With r²SCAN with HSE06's shift, we obtain for glassy germanium-arsenic-tellurium-selenium (25 at.% Ge, 32 at.% As, 28 at.% Te and 15 at.% Se) (remark: a learned potential made the glass) a n(1550 nm) of 3.953.

With r²SCAN with HSE06's shift, we obtain for glassy ITZO (Sn:In:Zn = 80:12:8) (remark: a learned potential made the glass) a calculated Tauc-plot optical bandgap of 2.21 eV and a n(633 nm) of 2.080.

With r²SCAN+rVV10, we obtain for amorphous Hf94Ta6 oxide (remark: a learned potential made the glass) a mass density (ρ) of 9.381 g/cm³, an elastic modulus of 142 GPa, an average cation coordination number of 6.34, an average bond length of 2.096 angstrom and a per-atom formation energy of -3.68 eV atom⁻¹.

With DFT (r2SCAN), we obtain for glassy ZTO (Sn:Zn = 77:23) (remark: a learned potential made the glass) a static dielectric constant of 14.7.

Calculations on glassy In26.5W6Zn4.9O62.6 with r²SCAN+rVV10 (remark: a learned potential made the glass) yield a mass density (ρ) of 6.847 g/cm³, an elastic modulus of 95.1 GPa, an average cation coordination number of 5.51, an average bond length of 2.100 angstrom and a per-atom formation energy of -1.87 eV atom⁻¹.

Calculations on glassy Ti19.5Sr16.1Ta2.7O61.8 with r²SCAN with HSE06's shift (remark: a learned potential made the glass) yield a calculated Tauc-plot optical bandgap of 4.53 eV and a n(633 nm) of 1.999.

Calculations on amorphous Zr78Mg22 oxide with r²SCAN+rVV10 (remark: a learned potential made the glass) yield a mass density (ρ) of 5.146 g/cm³, an elastic modulus of 134 GPa, an average cation coordination number of 6.12, an average bond length of 2.111 angstrom and a per-atom formation energy of -3.54 eV atom⁻¹.

Calculations on amorphous Si oxynitride with 53% N with DFT (r2SCAN) (remark: a learned potential made the glass) yield a static dielectric constant of 6.31.

With DFT (r2SCAN), we obtain for glassy Mg20.6Si14.8Y5.8O58.8 (remark: a learned potential made the glass) a ΔE_form of -3.062 eV atom⁻¹.

Calculations on glassy Sn20.4Zn13.2Hf4.2O62.3 with r²SCAN with HSE06's shift (remark: a learned potential made the glass) yield a n(633 nm) of 2.054.

Calculations on glassy La19.7Zr11.5Ta4.7O64.2 with DFT (r2SCAN) (remark: a learned potential made the glass) yield a static dielectric constant of 23.4.

Calculations on glassy Ca16.6Al15.8Si9.1O58.5 with DFT (r2SCAN) (remark: a learned potential made the glass) yield a static dielectric constant of 9.45.

With DFT (r2SCAN), we obtain for glassy nickel-titanium-nitrogen (80 at.% Ni, 6 at.% Ti and 14 at.% N) (remark: a learned potential made the glass) a mass density (ρ) of 8.106 g/cm³, a ⟨CN⟩ of 11.2, an average bond length of 2.452 angstrom and a per-atom formation energy of 0.0110 eV atom⁻¹.

With r²SCAN with HSE06's shift, we obtain for glassy Si0.423B0.333N0.244:H (22 at.% H, ρ = 2.500 g/cm³) (remark: a learned potential made the glass; this method failed a lab check: refractive index) a n(633 nm) of 2.908.

With r²SCAN+rVV10, we obtain for glassy Si25.8Al12.1O46.5N15.5 (remark: a learned potential made the glass) a mass density (ρ) of 2.695 g/cm³, an elastic modulus of 122 GPa, an average cation coordination number of 4.07, an average bond length of 1.715 angstrom and a per-atom formation energy of -2.47 eV atom⁻¹.

With DFT (r2SCAN), we obtain for glassy Hf30.7Ti2.7O66.7 (remark: a learned potential made the glass) a static dielectric constant of 19.7.